First-principles data

The reaction Ru(EtCp)* + H2 → RuH(EtCp)* + H* (with that H on an atom that held the fragment) on amorphous HfO2 with 6.7 OH per nm², carrying the product of O-H* + Ru(EtCp)(dmpd) → O-Ru(EtCp)* + Hdmpd (1.19 nm² cell) was studied in rev-vdW-DF2//r2SCAN+rVV10 (remark: not checked against measurements; an approximate top, which may be no true saddle; one patch of a glass that a learned potential made; the reference surface relaxed to a lower form), where its saddle-point energy relative to the isolated reactants equals 0.46 eV.

The reaction HfCl4 → HfCl3* + Cl* at a full inhibitor layer of butanethiol (bound by BuSH → C4H9S* + ½ H2; 6.1 per nm²), less one molecule per cell, on clean W(110) (1.48 nm² of surface per supercell) was studied in rev-vdW-DF2//r2SCAN+rVV10 (remark: not checked against measurements; the inhibitors move aside, over an unknown barrier; the reference layer relaxed to a lower form; the top may be a constrained point on the way into the layer; the top of the way in, as none of the reaction's own was located), where its saddle-point energy relative to the isolated reactants equals 0.74 eV and its change in transition-state energy due to the inhibitor (inhibited − uninhibited, most favorable site on each) equals 3.36 eV.

Within optB88-vdW//r2SCAN+rVV10, the reaction [C5H7O2]* + Mo(cht)(CO)3 → [C5H7O2]Mo(cht)(CO)2* + CO (Mo(cht)(CO)3 = tricarbonyl(cycloheptatriene)molybdenum) at a full inhibitor layer of acetylacetone (enol) (bound by Hacac → C5H7O2* + ½ H2; 3.4 per nm²), less one molecule per cell, on clean TiN(100) (1.78 nm² of surface per supercell) (remark: not checked against measurements; a spectator ligand has slipped on or left its metal) is found to have a saddle-point energy relative to the isolated reactants of 1.01 eV, an activation barrier from the adsorbed state of 1.69 eV, an adsorbed-product state energy with respect to the isolated reactants of 0.41 eV and a ΔE, separated reactants → separated products of 1.22 eV.

Within r2SCAN+rVV10, the reaction CoCp2 → C10H9Co* + H* (by C-H scission; CoCp2 = bis(cyclopentadienyl)cobalt) at a full inhibitor layer of aniline (bound by aniline → C6H6N* + ½ H2; 1.9 per nm²) on clean Ru(0001) (1.57 nm² of surface per supercell) (remark: not checked against measurements) is found to have a saddle-point energy relative to the isolated reactants of -0.78 eV, an activation barrier from the adsorbed state of 0.22 eV, a change in transition-state energy due to the inhibitor (inhibited − uninhibited, most favorable site on each) of 0.83 eV and an adsorbed-product state energy with respect to the isolated reactants of -1.69 eV.